Calculated properties

We ran SevenNet-l3i5+D3(BJ) (machine-learned potential) on tetragonal ordered Zn2Ge0.5Si0.5O4 in #82 and found that its bulk modulus K is 125 GPa.
When orthorhombic ordered Sn0.5Si0.5HfO4 in #59 is calculated with SevenNet-l3i5 (machine-learned potential), the polycrystalline shear modulus in the Voigt-Reuss-Hill approximation is 107.2 GPa, the Hill-averaged Young's modulus is 275.0 GPa, the Γ-point frequency of the computational cell's topmost phonon branch is 794.5 1/cm, the relative energy vs. Immm ordering is 13.35 meV/atom, the Poisson's ratio (Voigt–Reuss–Hill average) is 0.283 and the longitudinal wave speed c_L in a polycrystal is 6.800 km/s.